{"compound": "bcc Mo Σ5 (210)[001] symmetrical tilt grain boundary with Se impurity", "system": "most energetically favourable site, 1 impurity atom per 0.89 nm²", "method": "DFT-r2SCAN", "shortest Se-Mo distance from the solute [Å]": 2.54, "Bader charge of the Se solute [e]": -1.00, "Voronoi volume of the Se solute [Å³]": 14.9}